First-principles data

Gd4Zn5Ge6 in Cmc21
functional: DFT (r2SCAN)
nearest-neighbour Zn–Ge distance: 2.49 Å
first-neighbor distance r(Ge–Ge): 2.50 Å
nearest-neighbour Gd–Ge distance: 2.91 Å

La3Rh in No. 63
functional: DFT (r2SCAN)
logarithmic volume derivative of the magnetic moment: 3.10
bulk modulus of elasticity: 26.8 GPa

ordered Zr0.75Ti0.25 in No. 59
functional: DFT (r2SCAN)
total magnetic moment per atom: 0.00 μ_B/atom

C18H15Cl2NO3 in No. 2
functional: r²SCAN + SOC
spin splitting of the valence band: 0.00 meV
valence-band spin-splitting coefficient α: 0.00 eV Å
spin splitting Δ_CB: 0.00 meV
conduction-band spin-splitting constant α: 0.00 eV Å

Sr2RhIrIn4 in No. 38
functional: DFT (r2SCAN)
reflectance trough wavelength: 410 nm
dip reflectivity R_dip: 42 %

NaNp2S3 in No. 71
functional: DFT (r2SCAN)
saturation magnetization: 0.72 T
spin polarisation P(E_F): 49 %

Cs3VO2(SO4)2 in No. 13
functional: DFT (r2SCAN)
⟨q_Bader⟩(Cs): 0.92 e
⟨q_Bader⟩(V): 2.22 e
⟨q_Bader⟩(S): 4.04 e
⟨q_Bader⟩(O): -1.31 e

TiV3Ga2 in C2/m
functional: DFT (r2SCAN)
nearest-neighbour V–Ga distance: 2.55 Å
first-neighbor distance r(V–V): 2.57 Å
first-neighbor distance r(Ga–Ga): 2.60 Å
nearest-neighbour Ti–V distance: 2.63 Å

TbHg in No. 221
functional: DFT (r2SCAN)
avg. Bader vol. (Tb): 18.9 Å^3
avg. Bader vol. (Hg): 32.1 Å^3

C32H30N4O10 in No. 2
functional: r²SCAN+rVV10
N 2p orbital occupancy per atom: 3.6
occupied N 2p band center relative to the valence band maximum: -3.73 eV

ScAsS in No. 62
functional: DFT (r2SCAN)
DOS effective mass m_d* of the conduction band: 0.35 mₑ
effective density of states for electrons at T = 300 K: 5.2e+18 cm^-3
gap to the next-higher conduction band: 0.83 eV
effective mass of holes: 0.45 mₑ
density of states effective mass of holes: 0.90 mₑ
valence band effective density of states N_v at 300 K: 2.1e+19 cm^-3

FrBi(SeO4)2 in No. 148
functional: r²SCAN shifted to the HSE06 gap
refractive index at 589 nm (E ⊥ c): 1.81
c-axis refractive index at 589 nm: 1.82

Rb3Pu3SnSe8 in No. 166
functional: r²SCAN+rVV10
ω_p: 1.10 eV
root-mean-square Fermi velocity: 1.38 ×10⁵ m/s
λ × ρ_0: 147 ×10⁻¹⁶ Ω m²
ω_p,min: 0.23 eV
largest principal plasma frequency: 1.34 eV
best-axis ρλ: 101 ×10⁻¹⁶ Ω m²

6H-PbI2
functional: r²SCAN+rVV10
theoretical min. direct gap (incl. SOC): 1.73 eV
expt.: PbI2 (P-3m1): band gap = 2.55 eV

Pd14AgAl in No. 38
functional: DFT (r2SCAN)
resistivity–mean free path product along the worst axis: 16.2 ×10⁻¹⁶ Ω m²
spin polarization P of the electric current: 11 %

SrNi3Pd4O12 in Im-3
functional: r²SCAN+U
Ni 3d orbital occupancy per atom: 8.1
Ni 3d-band center vs. E_F (occupied states): -3.72 eV
Pd 4d orbital occupancy per atom: 7.9
Pd 4d-band center vs. E_F (occupied states): -4.28 eV
O 2p orbital occupancy per atom: 5.0
O 2p-band center vs. E_F (occupied states): -3.63 eV

BaAs2Te2Se6 in No. 2
functional: r²SCAN+rVV10
theoretical energy gap: 0.69 eV

TiWGe in No. 62
functional: DFT (r2SCAN)
absorption cross section per particle volume (C_abs/V) for a small sphere immersed in water, 400 to 700 nm: 12 μm²/μm³
absorption cross section per particle volume (C_abs/V) for a small sphere immersed in water, 700 to 1350 nm: 4.9 μm²/μm³

Sr4RhSb in C2/c
functional: DFT (r2SCAN)
Rh atomic magnetic moment μ(Rh): 0.09 Bohr magnetons

C6H8I4N4Pb in No. 15
functional: r²SCAN+rVV10
hole effective mass along [010]: 0.21 mₑ
m_h* (∥ a): 0.28 mₑ

C8H12Cl6N6O2Sn in No. 2
functional: r²SCAN+rVV10
electron effective mass at 3° from the b axis: 1.9 mₑ
electron mass 2° off the a-axis: 4.7 mₑ

Co2NiRh3 in Cmmm
functional: DFT (r2SCAN)
nearest-neighbour Co–Rh distance: 2.58 Å
nearest-neighbour Ni–Rh distance: 2.58 Å

Pd3Pb2As in No. 36
functional: DFT (r2SCAN)
absorption cross section per particle volume (C_abs/V) for a small sphere immersed in water, 400 to 700 nm: 16 μm²/μm³
absorption cross section per particle volume (C_abs/V) for a small sphere immersed in water, 700 to 1350 nm: 3.9 μm²/μm³

CoOs(NH3)6(SCN)6 in No. 2
functional: r²SCAN+rVV10
avg. Bader vol. (Co): 7.8 Å^3
avg. Bader vol. (Os): 15.6 Å^3
avg. Bader vol. (C): 10.6 Å^3
avg. Bader vol. (N): 17.0 Å^3
avg. Bader vol. (H): 3.2 Å^3
avg. Bader vol. (S): 24.9 Å^3

RbCo(SO4)2 in No. 2
functional: r²SCAN+U
theoretical lowest direct bandgap: 1.45 eV

BaRh2F12 in No. 2
functional: r²SCAN+rVV10
single-crystal elastic constant C44: 16.1 GPa
single-crystal elastic constant C55: 18.2 GPa
single-crystal elastic constant C66: 19.8 GPa
single-crystal elastic constant C14: -2.4 GPa
single-crystal elastic constant C15: 2.0 GPa
single-crystal elastic constant C16: -4.5 GPa

KCuUTe3 in No. 63
functional: r²SCAN+rVV10
electron effective mass m_e* along the c direction: 1.6 mₑ
electron m* (∥ a): 1.7 mₑ
b-axis electron effective mass: 28 mₑ

Ba2PrRuO6 in No. 12
functional: DFT (r2SCAN)
ΔE to next VB (same spin): 0.17 eV

PtGe2 in No. 58
functional: DFT (r2SCAN)
B_0: 128 GPa

Na2BiUO6 in P21/c
functional: hybrid DFT (HSE06)
theoretical energy gap: 0.00 eV

YScZn in No. 62
functional: DFT (r2SCAN)
zz component of the Zn electric-field-gradient tensor in its principal axis system: -2.12 ×10²¹ V/m²
EFG asymmetry (Zn): 0.91
Zn quadrupolar coupling magnitude: 6.25 MHz
frequency of the uppermost Zn NQR line: 1.68 MHz

o-ErMnO3
functional: r²SCAN+U
zz component of the Mn electric-field-gradient tensor in its principal axis system: -1.06 ×10²¹ V/m²
EFG asymmetry (Mn): 0.46
Mn quadrupolar coupling magnitude: 8.47 MHz
frequency of the uppermost Mn NQR line: 2.45 MHz